Simulation summary

crystal	symmetry	theory	result
V4In3CuO16	P2/m, No. 10	r²SCAN+U	V/N 13 Å³/atom
La2MgHfO6	P21/c	r²SCAN	high-frequency dielectric constant 4.33; wavenumber of the lowest optical phonon at the Γ point 82 cm^-1; highest Γ-point phonon frequency including LO–TO splitting 693 cm^-1
Mg2Sb4SiBr8	P3m1, No. 156	r²SCAN+rVV10	calculated E_gap 1.0 eV
Ga2CdSiAs4	I-42m, No. 121	r²SCAN+rVV10	total magnetic moment per atom 0.0 μB per atom